Computed values

Calculations on a (111) thin film of Ru (approx. thickness 11 Å, Au instead of the outermost Ru) with DFT-PBEsol yield a DOS within ~0.2 eV of EF of 0.791 states/eV per atom.
Calculations on the intermetallic MoRu(11-20) surface (P-6m2) (9.6 Å thick film) with BLYP yield a DOS within ~0.2 eV of EF of 1.020 states/eV per atom.
Calculations on the intermetallic Ni2CuAl(110) surface (Pmm2) (6.2 Å thick film) with DFT-PBEsol yield a DOS within ~0.2 eV of EF of 0.760 states/eV per atom.
With DFT-r2SCAN, we obtain for the MoNb3CN2(100) surface (I4mm) (8.7 Å thick film) a DOS within ~0.2 eV of EF of 0.526 states/eV per atom.
With DFT-PBEsol, we obtain for the FeB-type TiSi(010) surface (Pnma) (5.4 Å thick film) a DOS within ~0.2 eV of EF of 0.618 states/eV per atom.
With DFT-PBEsol, we obtain for Mo2GeSi3 (Amm2) (remark: doubtful) a DOS within ~0.2 eV of EF of 0.096 states/eV per atom.
With DFT-r2SCAN, we obtain for the (110) face of nickel silicide (NiSi2) (Fm-3m) (5.8 Å thick film) a DOS within ~0.2 eV of EF of 0.437 states/eV per atom.
With DFT-PBEsol, we obtain for intermetallic CoCu3Sn4 (P-3m1) a DOS within ~0.2 eV of EF of 0.412 states/eV per atom.
Calculations on tin lead silicide (Sn2PbSi) (R3m) with DFT-r2SCAN yield a DOS within ~0.2 eV of EF of 0.089 states/eV per atom.
Calculations on CrB-type PbBa (Cmcm) with AM05 yield a DOS within ~0.2 eV of EF of 0.370 states/eV per atom.
With DFT-PBEsol, we obtain for the (11-20) face of tantalum niobium carbide (TaNbC2) (P-6m2) (3.7 Å thick film) a DOS within ~0.2 eV of EF of 0.326 states/eV per atom.
Calculations on a (001) thin film of intermetallic SnBi (approx. thickness 10 Å, Al instead of the outermost Sn) with DFT (LDA) (remark: doubtful) yield a DOS within ~0.2 eV of EF of 0.547 states/eV per atom.
Calculations on InGaNAs (P3m1) with DFT-PBE yield a DOS within ~0.2 eV of EF of 0.112 states/eV per atom.
With DFT-PBEsol, we obtain for the (110) face of dysprosium nickel antimonide (DyNiSb) (F-43m) (4.4 Å thick film) a DOS within ~0.2 eV of EF of 2.515 states/eV per atom, a spin polarization near EF of -82.77 % and a maximum atom-resolved spin moment of 4.590 μ_B.
With DFT (LDA), we obtain for cubic LaH2 a DOS within ~0.2 eV of EF of 0.318 states/eV per atom and an average vF of 5.082 10⁵ m/s.
Calculations on the (10-10) face of titanium chromium phosphide (TiCrP) (P-62m) (11.1 Å thick film) with DFT (LDA) (remark: doubtful) yield a DOS within ~0.2 eV of EF of 0.820 states/eV per atom.